According to DFT-r2SCAN, Ca₄Pd₃Ag (P4/mmm, no. 123) has a colour CIELAB (L*) of 87, a colour CIELAB (a*) of 2, a colour CIELAB (b*) of 17 and a colour CIELAB (C*) of 18.

At the DFT-r2SCAN level, L12 Ni3Ge (Pm-3m) shows a bulk modulus of 215 GPa.